DFT results

MgY2Te4 (space group I41/amd), point defect Ag_Mg, 1 in 4
functional: HSE06
calculated widest DOS gap near the Fermi level EF: 1.096 eV
calculated highest occupied to lowest unoccupied eigenvalue gap: 0.000 eV

TaNb2Mn3 (space group P4/mmm)
functional: r2SCAN
atomic volume: 14.2 Å³/atom

La3ScCo4Ge2Si2 (space group I4mm)
functional: r2SCAN
electronic DOS in a window of about ±0.4 eV centered on the Fermi energy: 0.532 states/eV per atom
VRH shear modulus G: 37.75 GPa
Young's modulus (Voigt–Reuss–Hill average): 92.78 GPa
Poisson's ratio (Hill): 0.229
polycrystalline P-wave velocity: 4.107 km/s
S-wave velocity of the polycrystalline material: 2.435 km/s

SiBiTe3 (space group P-31m), 2D slab, 2 layers
functional: LDA
conduction band minimum below the vacuum level: 4.15 eV

FeB4 (space group Pnnm), point defect Cr_Fe, 1 in 8
functional: PBEsol
electronic DOS in a window of about ±0.4 eV centered on the Fermi energy: 0.350 states/eV per atom

KH2N (space group P21212), point defect N_i^{×}, 32-atom cell
functional: HLE17
net magnetic moment of the simulation cell (spin only): 1 μ_B
largest single-site spin moment (m_max): 0.370 μ_B

TaMoS3Te (space group P2/m), 2D slab, 3 layers
functional: r2SCAN+rVV10
energy of cleavage: 0.44 J m-2

Pb5SnS6 (space group P2/m), (110) surface, 7.2 Å film
functional: PBEsol
surface formation energy: 0.38 J m-2

Zn2SnSe4 (space group P-42m)
functional: PBEsol+D3
remark: doubtful: it includes the strain energy of another functional's geometry
E_form: -0.48 eV/atom

Be2Cd2Zn3S7 (space group Cm), neutral S vacancy (next to 1 Be, 1 Cd and 2 Zn), 42-atom cell, from the pure elements
functional: HSE06
remark: doubtful: it includes the strain energy of another functional's geometry
ΔEf: 3.44 eV

Cs2AuCuTeSe (space group P1)
functional: HSE06
remark: doubtful: two programs disagree under PBEsol
mean Te–neighbor distance (2 nearest neighbors): 2.537 Å

Sr2Pd (space group Pnma), (001) surface plane, 4.8 Å film
functional: PBEsol
electronic DOS in a window of about ±0.4 eV centered on the Fermi energy: 0.700 states/eV per atom